Task: estimate the RPBE//r2SCAN+rVV10 result for the reaction OH(surface) + 1/2 F2(g) → F(surface) + 1/2 O2(g) + 1/2 H2(g) on α-cristobalite SiO2(101) with 4.9 single silanols per nm², after replacing 3.7 OH per nm² by F (1.63 nm² cell) (remark: not checked against measurements).
Answer: average ΔE of reaction over the coverage range from zero to the present coverage -0.75 eV

Q: What does r2SCAN+rVV10 give for a neutral Ge atom on Al's site in clean (11-20) surface of AlN (calculated in a cell of 1.07 square nanometers) (remark: the reference has a trapped carrier, so it depends on that one's depth)?
A: The change in the cell's outward dipole (with Ge in the top atomic layer, from the slab with Ge in the fifth atomic layer) is 0.79 e Å, the change in the cell's outward dipole (with Ge in the second atomic layer, from the slab with Ge in the fifth atomic layer) is 0.55 e Å, the change in the cell's outward dipole (with Ge in the third atomic layer, from the slab with Ge in the fifth atomic layer) is 0.40 e Å and the change in the cell's outward dipole (with Ge in the fourth atomic layer, from the slab with Ge in the fifth atomic layer) is 0.19 e Å.

Q: What does r2SCAN-D4//ωB97X-D3(BJ) give for the Cl⁻ + PbCl⁺ ion-pair channel of gas-phase PbCl2 under electron impact (remark: not checked against measurements)?
A: The minimum energy thermochemically required for the reaction at 0 K is 7.36 eV.

Task: estimate the CCSD(T)//ωB97X-D3(BJ) result for the gas-phase dissociation iPrCpH → C8H11 (SMILES C[C](C)C1=CC=CC1) + H (parent molecule: 1-isopropylcyclopentadiene) (remark: not checked against measurements).
Answer: dissociation energy at 0 K 3.31 eV

Task: estimate the rev-vdW-DF2 result for N(CH3)2(ads) → CH3NCH2(ads) + H(ads) on TiSi2(111) (C54 phase, Si termination, Si precoverage 8.8 nm⁻²) (1.36 nm² of surface per periodic cell).
Answer: TS C···H distance (bond cleavage) 2.00 angstrom, magnitude of the imaginary vibrational wavenumber at the saddle point, slab kept rigid 126 cm⁻¹, q_Bader(ads) at the TS -0.84 e and ZPE(TS) − ZPE(reactant state) -0.13 eV

Q: What does scalar-relativistic r2SCAN give for the neon–chlorine neutral-atom pair in isolation (lowest potential curve found, separated-atom asymptote set to zero) (remark: not checked against measurements)?
A: The energy relative to the separated atoms at R = 2.6 Å is 0.031 eV and the energy relative to the separated atoms at R = 2.8 Å is -0.002 eV.

Q: What does PBEsol on HSE06 geometries give for an O vacancy (charge 0; 3.2 Å into the amorphous Al2O3 from the interface at the N face (000-1) of Al0.25Ga0.75N; nearest its centre are Al at 1.7 Å, Al at 2.2 Å and Al at 2.3 Å) in a stack of Al2O3 on (0001)-oriented Al0.25Ga0.75N (remark: atoms' shifts narrowly missed their lab check; one small model of the interface; the glass has partly ordered)?
A: The defect-induced initial-state O 1s binding-energy shift for one atom 2.8 Å from the defect center (lower-valued of 2 site types at that distance) is -0.18 eV, the mean initial-state O 1s core-electron binding energy shift (ΔCEBE) induced by the defect on 2 atoms lying 2.8 Å from its centre, the higher in value of 2 classes at that radius is 0.24 eV, the defect-induced initial-state O 1s core-level shift for one atom 2.9 Å from the defect center is 0.16 eV, the defect-induced O 1s core-level binding energy shift (initial-state approximation, mean of 2 atoms at 3.0 Å from the defect centre, lower-valued of 2 groups there) is -0.04 eV, the initial-state O 1s BE shift due to the defect for the atom with the higher of 2 distinct values 3.0 Å from its center is 0.18 eV and the defect-induced initial-state Al 2p core-level shift for one atom 3.0 Å from the defect center is 0.07 eV.

Task: estimate the r2SCAN ΔSCF result for the nearest metal to an H on metal at an O vacancy holding two H (charge 0) in low-density a-InGaZnO4 (ρ = 4.75 g/cm³) (remark: not checked against measurements; a learned potential made the glass).
Answer: Ga 2p BE shift vs. the defect-free film's Ga mean (average of 6 Ga sites) -0.03 eV, min. ΔBE(Ga 2p) (6 Ga sites, vs. mean Ga BE of the defect-free film) -0.24 eV, Ga 2p chemical shift with respect to the average Ga 2p binding energy in the defect-free film, highest of 6 sites where that atom is gallium 0.29 eV, Ga 2p binding energy shift scatter (1σ, 6 sites where the selected atom is Ga) 0.20 eV, In 3d BE shift vs. the defect-free film's In mean (average of 5 In sites) 0.09 eV and min. ΔBE(In 3d) (5 In sites, vs. mean In BE of the defect-free film) -0.12 eV

Q: What does PBEsol on HSE06 geometries give for the C(i) defect in 4H-silicon carbide in P63mc (4H polytype, charge 0, spin 1, about Cs symmetry, nucleus: Si with 4 C at 1.78 to 1.88 Å, 1.78 Å from the atom with the most spin, mean of 2 alike) (remark: the isotropic part lacks core polarization)?
A: The ²⁹Si Fermi contact term is -45.5 MHz and the ²⁹Si anisotropic hyperfine parameter b (with A∥ = a + 2b) is -3.96 MHz.

Task: estimate the optB88-vdW//r2SCAN+rVV10 result for bis(cyclopentadienyl)dihydridomolybdenum adsorbed on a full inhibitor layer of bis(dimethylamino)dimethylsilane (bound by SiMe2(NMe2)2 → SiC6H17N2* + ½ H2; 2.0 per nm²), less one molecule per cell, on bare Mo(110) (1.54 nm² cell) (remark: not checked against measurements).
Answer: adsorption energy for molecular (undissociated) adsorption, negative if favourable -2.04 eV

Task: estimate the ωB97M-V//ωB97X-D3(BJ) result for the LaCl + O⁺ + 2e⁻ channel in the electron ionization of gas-phase LaOCl (remark: not checked against measurements; a ground state's spin is unsure; spin-contaminated).
Answer: minimum energy thermochemically required for the reaction at 0 K 21.40 eV

Q: What does DFT (PBEsol) give for C interstitial at the coincidence-site-lattice interface between RuAl(110) and N-terminated TiN(111) (A = 1.64 nm² per solute, coincidence lattice of 13:21 surface meshes, azimuthal rotation 11.3°, TiN strained by 1.7% and -1.2%) (remark: the same calculation in r2SCAN missed its lab check; an idealized interface, with no sites tried inside the TiN)?
A: The ΔW_sep per solute atom (Rice-Wang), solute on the TiN fracture surface, negative for embrittlement is -1.09 eV.

Task: estimate the LDA on r2SCAN+rVV10 geometries result for a free-standing ZrO2 slab (parent phase: monoclinic P21/c, orientation: (001), cation layers: 7) (pristine surface) (remark: not checked against measurements).
Answer: surface energy per unit area (mean of both faces) 1.84 J/m2, energy difference E − Em (m: bulk monoclinic P21/c phase) 440.9 meV per cation and magnitude of the vacuum-level offset between the two faces 0.02 eV

Task: estimate the transition-state theory on optB88-vdW//r2SCAN+rVV10 result for the reaction O-H* + Ru(EtCp)2 → O-Ru(EtCp)* + EtCpH (Ru(EtCp)2 = bis(ethylcyclopentadienyl)ruthenium) at a full inhibitor layer of acetylacetone (enol) (bound by Hacac + OH* → C5H7O2* + H2O; 3.3 per nm²), less one molecule per cell, on a-HfO2 with an OH site density of 6.7 sites/nm² (surface cell area 1.19 nm², p = 10 Pa) (remark: not checked against measurements; a higher saddle may lie on the way; crowded by its periodic images; from a constrained structure, not a true saddle; one patch of a glass that a learned potential made; the separated products may be too high; with estimated vibrations).
Answer: log10 of the net rate per site in s⁻¹ at 150 °C, ignoring competing reactions -26.8, log10 of the net rate per site in s⁻¹ at 250 °C, ignoring competing reactions -22.0 and log10 of the net rate per site in s⁻¹ at 350 °C, ignoring competing reactions -18.8

Task: estimate the r2SCAN ΔSCF on HSE06 geometries result for a Hf atom (bonded to 7 O at 2.08 to 2.30 Å; 0.1 Å into the amorphous HfO2 from the interface) in a stack of amorphous InGaZnO4 capped with amorphous HfO2 (remark: atoms' shifts narrowly missed their lab check; one small model of the interface; the frozen core made Hf's shifts 21% too large in test molecules).
Answer: Hf 4f BE shift (reference: mean peak position inside the amorphous HfO2 film) 0.02 eV

Task: estimate the HSE06 hybrid DFT result for a vacancy of Ge next to a vacancy of Ge in diamond-cubic Ge in Fd-3m (at the measured lattice, charge -1, spin 1/2, about Cs symmetry, nucleus: Ge with 4 Ge at 2.45 to 2.50 Å, 4.48 Å from the atom with the most spin, mean of 2 alike) (remark: this charge is never the stable one; may be spin-contaminated).
Answer: atomic spin population (Voronoi partitioning) 0.042 electrons, Ns↑ − Ns↓ in the atom's PAW sphere 0.004 electrons, local p-channel spin population (PAW-sphere projection) 0.019 electrons and d-orbital spin population in the atom's PAW sphere 0.001 electrons

Task: estimate the HSE06 hybrid DFT result for V_Si near the SiO2/Si0.75Ge0.25(001) interface (Si0.75Ge0.25 pseudomorphic to Si) (in Si0.75Ge0.25, 2.0 Å from interface 2, bonded to 4 Si atoms) (remark: one site in one model; one charge is only metastable; a nearby site is lower; a lower state of another sort isn't counted; includes a wider rearrangement of the stack; the carrier is trapped on other atoms nearby; not converged with the cell's size; this method missed its lab check).
Answer: ε(+2/+1) − E_VBM, Si0.75Ge0.25 -0.13 eV, E_CBM(Si0.75Ge0.25) − ε(+2/+1) 1.04 eV, thermodynamic transition level ε(+2/+1) relative to the valence band maximum of amorphous SiO2 4.27 eV and E_CBM(a-SiO2) − ε(+2/+1) 3.21 eV

Q: What does B3LYP-D4/C-PCM give for the first transition state in the aqueous cleavage of the Ga-N bond of [Ga(OH)3-NH2]⁻ (a cluster model of GaN in an alkali) by HF (3 further explicit waters, etchant at 1 mol/L, a path on which the metal first binds the new group; at this point: Ga-F forms)?
A: The Ga–N distance to the leaving group is 2.039 angstrom, the imaginary frequency (absolute value) is 94 cm⁻¹, the Ga···F distance for the bond being formed is 2.698 angstrom and the attack angle relative to the bond to the leaving group is 170 deg.

Task: estimate the rev-vdW-DF2 result for the reaction IrCp(CO)2* + H* → Ir(CO)2* + CpH* on Ir(111) (remark: this method puts whole depositions too far uphill).
Answer: reaction energy at infinite separation of the adsorbed species 0.15 eV

Q: What does r2SCAN on r2SCAN+rVV10 geometries give for a Cl atom (bonded to Ta; Cl-Ta 2.28 Å; one of 2 alike) of intact adsorbed TaCl5 on pristine CoSi2(111) terminated by a complete Si–Co–Si triple layer (adsorbed at an areal density of 0.91/nm²) (remark: at best metastable, as a reacted form is lower)?
A: The ground-state partial charge on Cl from Bader analysis is -0.50 e, the q_Bader(Cl) with the core hole (hole charge included) is 0.03 e and the Bader electrons gained by the adsorbate upon core-hole creation (overestimates the charge transfer) is 0.70.

Task: estimate the rev-vdW-DF2 result for Zn-doped Ru(0001) (one substitutional dopant, site 4.2 Å below the surface).
Answer: signed vertical distance of Zn above the clean slab's top atoms -4.21 angstrom, off-site displacement of Zn 0.02 angstrom, d_min(Zn–Ru) 2.67 angstrom, QTAIM charge of Zn 0.26 e and largest atomic displacement in the host lattice 0.04 angstrom

Q: What does r2SCAN+rVV10//rev-vdW-DF2 give for surface-bound CHC on the Si-terminated (112) plane of tetragonal-phase WSi2 (1.24 nm² of surface per periodic cell) (remark: not checked against measurements; the surface itself rearranges)?
A: The E_f per adsorbate at 11.3 nm⁻² (average, referenced to CH4(g) and H2(g)) is 3.77 eV and the E_f per adsorbate at 12.9 nm⁻² (average, referenced to CH4(g) and H2(g)) is 3.93 eV.

Q: What does PBEsol on HSE06 geometries give for the Si(N)–O(i) center in β-silicon nitride (charge 0, spin 1/2, on the N site with 3 Si at a mean 1.74 Å, about C1 symmetry, nucleus: N with 3 Si at 1.72 to 1.75 Å, 3.33 Å from the atom with the most spin) (remark: this charge is never the stable one)?
A: The isotropic part of the nitrogen-14 hyperfine tensor is 3.30 MHz, the b(¹⁴N) in A∥ = a + 2b is 1.21 MHz, the ¹⁴N NQCC is -2.11 MHz and the atomic spin population (Voronoi partitioning) is 0.032 electrons.

Task: estimate the PBE0-D3(BJ)//ωB97X-D3(BJ) result for gaseous Ta(NtBu)(NEt2) (name: (tert-butylimido)(diethylamido)tantalum) (remark: not checked against measurements).
Answer: ionization energy without geometry relaxation 5.85 eV, adiabatic ionisation energy to the rearranged cation 5.59 eV, electron affinity at the fixed neutral geometry 0.37 eV, AEA 0.59 eV and VDE of the anion 0.92 eV

Q: What does r2SCAN+rVV10 give for a parallel-plate capacitor of wurtzite-type Al0.67Sc0.33N(0001) with both Al(111) plates grounded (8 cation planes thick, ordered alloy with zigzag chains of the rarer cation, fcc Al strained to fit the film, abrupt single-domain model, with 2/3 N added for each outermost cation at its top interface, polarized away from the top interface, at the interface that the polarization points away from) (remark: not checked against measurements; an electrode reconstructed)?
A: The distance along the interface normal from the film's last cations to the 1st electrode layer is 2.78 angstrom, the corrugation of the electrode plane nearest the film is 1.71 angstrom, the net Bader charge on the half of the electrode adjacent to the interface is 22.21 e/nm², the average Bader charge per N atom in the film's outermost N layer is -2.31 e and the z(outermost N) − z(outermost cations) in the film (z pointing outward) is 3.04 angstrom.

Task: estimate the optB88-vdW//r2SCAN+rVV10 result for the reaction O-H* + Hf(NMe2)4 → O-Hf(NMe2)3* + HNMe2 (Hf(NMe2)4 = tetrakis(dimethylamido)hafnium) at a full inhibitor layer of bis(dimethylamino)dimethylsilane (bound by SiMe2(NMe2)2 + H* → SiC4H12N* + C2H7N; 1.4 per nm²), less one molecule per cell, on Cu2O(100) surface bearing 5.6 bridging OH groups per nm², representing the native oxide of copper (cell footprint 1.43 nm²) (remark: not checked against measurements).
Answer: reaction energy to the adsorbed products, relative to the separated reactants -2.33 eV

Task: estimate the r2SCAN+rVV10//rev-vdW-DF2 result for cyclo[C(CHC)CCHCHCH](ads) + O(ads) → cyclo[C(CHC)CCCHCH](ads) + OH(ads) on Rh(211) (remark: the same calculation in rev-vdW-DF2 missed its lab check; the slab's lower magnetic state isn't used).
Answer: Ea relative to separately adsorbed reactants 1.52 eV

Task: estimate the r2SCAN-D4/SMD//B3LYP-D4 result for Si–N bond cleavage in the silicon nitride cluster model Si(NH2)3-NH2 by HF with HCl in aqueous solution (microsolvated by 3 additional H2O, c(preassociated etchant) = 1 mol/L, associative path) (remark: this method missed its lab check; the change with temperature is unreliable; ωB97M-V's Si-N barriers are far below those from measured etch rates).
Answer: log10 of the Eyring rate constant per bond (s⁻¹) at 80 °C and 1 M preassociated etchant 6.6

Q: What does TASK give for an N dangling bond (backed by two Si) with Se in place of the N near the interface of SiO2 on Si3N4 (d_int = 6.0 Å (in a-Si3N4, from interface #2)) (remark: one site in one model; one charge is only metastable; the glass itself may hold the carrier; the same calculation in HSE06 missed its lab check)?
A: The thermodynamic transition level ε(+2/+1) relative to the valence band maximum of amorphous Si3N4 is -0.31 eV.

Q: What does r2SCAN+rVV10 on rescaled rev-vdW-DF2 geometries give for substitutional Br on the Si site 0.6 Å below the Ni-terminated δ-Ni2Si(100) surface (bromine atom shifts off its nominal site on relaxing, crystal axes b < a < c) (remark: the same calculation in rev-vdW-DF2 missed its lab check on pure metals; the clean slab may be magnetic)?
A: The formation energy of substitutional Br on the Si site relative to HBr(g) − 1/2 H2(g) and Si(s) is 0.14 eV.

Task: estimate the LC-ωPBE-D3(BJ)/SMD//B3LYP-D4 result for the aqueous reaction with reactants CH3C(O)OOH and GeH2(GeH3)2 and products CH3COOH and GeH2(GeH3)(OGeH3) (solutes in molecular (undissociated) form, 1 M in pure water, implicit solvation only) (remark: checked against only a few measurements).
Answer: change in Gibbs energy on reaction at 25 °C -344.0 kJ mol⁻¹

Q: What does ωB97X-D3(BJ) give for the gas-phase oxidative addition IrCp(CO) + HCl → IrHCpCl(CO)?
A: The q_Hirshfeld(Ir) in the first reactant is 0.03 e, the second reactant's reacting Cl–H bond length is 1.28 angstrom, the Mayer's bond order for the reacting chlorine-hydrogen bond in the second-listed reactant is 0.99 and the Hirshfeld partial charge on the Cl atom of the second reactant is -0.13 e.